LAK on r2SCAN geometries run on a-InGaZnO4 model prepared by cooling at 270 K/ps, O atom (bonded to 1 In, 2 Ga and 1 Zn; to 1 In and 2 Ga without the defect; 2.51 Å from the defect) at interstitial H (charge -1; as H on metal; nearest metals Ga at 1.6 Å, Ga at 2.2 Å, In at 2.2 Å, Ga at 2.8 Å and Zn at 3.0 Å) (remark: such values missed their lab check; a learned potential made the glass; usually not the lowest form at this charge) finished: electric quadrupole coupling constant C_Q of the O-17 nucleus = -2.25 MHz